Computed values

FeMnO₆Sc₂ in R3 by DFT (PBE) => enthalpy of formation -2.48 eV per atom
NbRu₂Ti in P4/mmm by DFT (PBEsol) => enthalpy of formation -0.45 eV per atom
Ge₂NiPt₇Si₆ in Pm, +1.6% uniaxial strain along [100] by DFT (PBE) => density of states within about 0.4 eV of the Fermi energy 0.267 states/eV per atom
CGe₂SnZr₂ in I4̄m2, -1.5% biaxial strain in the (001) plane by LAK (remark: doubtful) => strain energy 2.749 meV atom⁻¹
BeSO4 in I-4 by HSE06@PBE => calculated Eg (direct) 9.237 eV
CsRe2O6 in Fd-3m by DFT (PBEsol) => enthalpy of formation -1.69 eV per atom
NbO₅W in I4mm, at 8 GPa by r2SCAN meta-GGA => cell volume per atom 17.3 A^3/atom
Mn4Ta2O9 in P-3c1 by r2SCAN meta-GGA => net magnetization 0.00 μB per atom
SeTeW, isolated sheet, +1% biaxial strain in its plane by MS2 (remark: doubtful) => ionisation energy 4.79 eV
MnVN2 in R-3m, -3% uniaxial strain along [11-20] by MACE-MPA-0 (machine-learned potential) => strain energy 4.354 meV atom⁻¹, axial stress under uniaxial loading (tensile positive) -5.798 GPa
C₂SiV in P3m1 by rSCAN => density of states within about 0.2 eV of the Fermi energy 0.370 states/eV per atom
In8P7As in Fmm2, +1% biaxial strain in the (001) plane by DFT (PBEsol) => lattice parameter a 8.437 angstrom, unit cell dimension b 16.87 angstrom, c-axis lattice parameter 11.68 angstrom, density ρ 4.835 g cm⁻³, mean nearest-neighbor separation 2.557 angstrom, min. In–1NN distance 2.551 angstrom
AsGa₃NP in P3m1, on the lattice of Al3NPAs by PET-OMAD-S (machine-learned potential) => compression modulus 95 GPa
AlGaInN₃ in P3m1, -0.75% biaxial strain in the (0001) plane by HSE06@PBE => calculated Eg (direct) 1.799 eV
Sr5CoSn3O12 in Cm by r2SCAN meta-GGA => maximum local spin moment 2.520 μ_B
MoSSe in P3̄m1 by rev-vdW-DF2 => cell volume per atom 18.9 A^3/atom